DFT results

With DFT-r2SCAN, we obtain for amorphous Fe64B22Nb8Cr6 (remark: a learned potential made the glass) a mass density (ρ) of 7.339 g/cc, a mean number of nearest neighbours of 12.0, an avg. bond length of 2.500 Å and a formation energy E_f of 0.0467 eV atom⁻¹.